Simulation summary

LDA run on AgCd2AlSe4(100) (I-42m, #121), 9.0 Å thick layer finished: IP = 5.82 eV
GGA-PBEsol run on FeRh4AuGa2 (P4/mmm, #123), neutral rhodium on the gallium site (next to 4 Fe and 8 Rh), 32-atom host supercell, chemical potentials taken from the elemental phases finished: ΔE_f = 2.04 eV
HISS run on BaV2F6(11-20) (P-31m, #162), 8.3 Å thick layer (remark: not the ground state) finished: calculated VBM–CBM gap = 3.69 eV
r²SCAN+rVV10 run on cubic titanium trialuminide, molybdenum incorporated on the aluminum sublattice, 1 of 24 replaced finished: density of electronic states g(E) within roughly 0.4 eV on either side of the Fermi level = 0.468 states/eV per atom